Simulation summary

When one V atom on free-standing monolayer 1H-MoS2 with O substituting both S atoms of one column (at the saddle point for penetration through the sheet) is calculated with r2SCAN+rVV10, the shortest vanadium–sulfur distance is 2.43 angstrom and the deformation energy of the sheet is 6.44 eV.